tetragonal BaMoO4, ε_biax = -1.5% in the (001) plane by PET-OMat-S (machine-learned potential) => energy relative to the unstrained cell 2.387 meV/atom, mean in-plane stress, positive in tension -1.487 GPa
Cd4Zn2SeS3Te2 (space group C2), -4.5% biaxial strain in the (001) plane by r²SCAN => energy relative to the unstrained cell 21.12 meV/atom, mean in-plane stress, positive in tension -2.936 GPa
wurtz-stannite Cu2CdSiSe4, +2% uniaxial deformation along [100] by GGA-PBEsol => energy relative to the unstrained cell 1.885 meV/atom, uniaxial stress, positive in tension 1.385 GPa
In5NP2As2 (space group No. 160), -2.4% (0001) biaxial strain, out-of-plane dimension fixed by r²SCAN+SOC => energy relative to the unstrained cell 15.05 meV/atom, mean in-plane stress, positive in tension -4.285 GPa
In2Al2PAs3 (space group No. 115), ε_biax = -1% in the (110) plane by r²SCAN+D4 => energy relative to the unstrained cell 1.609 meV/atom, mean in-plane stress, positive in tension -1.058 GPa
In3Ga2As4Sb (space group R3m), +2% biaxial strain in the (0001) plane by r²SCAN => energy relative to the unstrained cell 7.915 meV/atom, mean in-plane stress, positive in tension 2.230 GPa
HgSb2Se2Cl2 (space group No. 12), ε_biax = +0.8% in the (001) plane by r²SCAN => energy relative to the unstrained cell 0.449 meV/atom, mean in-plane stress, positive in tension 0.302 GPa
Y2O2Te (space group I4/mmm), -0.8% uniaxial strain along [100] by GGA-PBEsol => energy relative to the unstrained cell 0.696 meV/atom, uniaxial stress, positive in tension -1.434 GPa
Al2InGa2As5 (space group No. 8), ε_biax = -2.4% in the (010) plane by PET-OMAD-S+D3(BJ) (machine-learned potential) => energy relative to the unstrained cell 11.28 meV/atom, mean in-plane stress, positive in tension -3.289 GPa
CdSnZn2Te4 (space group I-4), +1.5% uniaxial strain along [001] by LDA => energy relative to the unstrained cell 0.386 meV/atom, uniaxial stress, positive in tension 0.272 GPa
Ti2RhPtGa2 (space group No. 187), +2.4% (0001) biaxial strain, out-of-plane dimension fixed by SevenNet-l3i5 (machine-learned potential) => energy relative to the unstrained cell 21.72 meV/atom, mean in-plane stress, positive in tension 8.826 GPa
B4P3Sb (space group P3m1), +1% uniaxial strain along [1-100], other dimensions held by GGA-PBEsol => energy relative to the unstrained cell 1.201 meV/atom, uniaxial stress, positive in tension 3.090 GPa
Ba6SrCa2Zn3 (space group No. 35), ε_biax = +3% in the (001) plane by HSE (remark: doubtful) => energy relative to the unstrained cell 6.835 meV/atom
SrCdCu4O6 (space group No. 25), +3.6% (001) biaxial strain, out-of-plane dimension fixed by GGA-PBEsol (remark: doubtful: two programs disagree under PBEsol) => energy relative to the unstrained cell 28.64 meV/atom
Cd5Se3Te2 (space group No. 160), -1.5% uniaxial deformation along [0001] by GGA-PBEsol => energy relative to the unstrained cell 1.174 meV/atom, uniaxial stress, positive in tension -0.817 GPa
SnTaNbO6 (space group No. 8), ε_biax = +1% in the (001) plane by GGA-PBEsol => energy relative to the unstrained cell 1.833 meV/atom, mean in-plane stress, positive in tension 2.038 GPa